Computed values

Task: estimate the time-dependent r2SCAN result for CoSCl6 in R-3.
Answer: main peak of electron energy loss by TDDFT 24.2 eV

Task: estimate the time-dependent r2SCAN result for BaPt2 in Fd-3m.
Answer: main peak of electron energy loss by TDDFT 28.6 eV

Q: What does time-dependent LDA give for the barium rhodium boride Ba2Rh5B4 in Fmmm?
A: The main peak of electron energy loss by TDDFT is 26.7 eV.

Q: What does time-dependent LDA give for the cesium chromium chloride Cs2CrCl6 in I4/mmm?
A: The main peak of electron energy loss by TDDFT is 22.9 eV.